Simulation summary

When PtTbGe2 (Immm) is calculated with GGA-PBE, the calculated density is 10.49 g cm⁻³, the energy relative to the most stable decomposition products is -23 meV atom⁻¹ and the Fermi-level density of states is 0.33 per eV per atom.
When Fe3MnB (Cmcm) is calculated with r²SCAN, the maximum magnetic moment on an individual atom is 3.16 μ_B, the volume magnetization μ_0M is 0.02 T, the absolute spin polarisation at the Fermi level is 43 % and the energy of the lowest non-ferromagnetic order relative to the ferromagnetic state is -26.1 meV per magnetic atom.